First-principles data

[optB88-vdW//r²SCAN+rVV10] clean W(110) surface, reaction HfI4 → HfI3* + I* at a full inhibitor layer of butanethiol (bound by BuSH → C4H9S* + ½ H2; 6.1 per nm²), 1.48 nm² surface unit cell (remark: not checked against measurements; from a constrained structure, not a true saddle; the inhibitors move aside, over an unknown barrier): ΔE‡ relative to the separated reactants = 4.36 eV, activation barrier relative to the adsorbed state = 4.94 eV, ΔETS, inhibited minus uninhibited surface, each at its best site = 8.83 eV